Calculated properties

Compound	Space group	Functional	Debye characteristic temperature from elastic data [K]
AgInTeSe	I2₁2₁2₁	PET-MAD-S 1.6+D3(BJ) (machine-learned potential)	157.7
La₂PbO₅	Pbam	PBEsol	371.6
Ni₂Al	Pnma	HSE06	460.9
ordered Cs₂Te₀.₅S₀.₅Se₂	Cm	MACE-MPA-0 (machine-learned potential)	115.4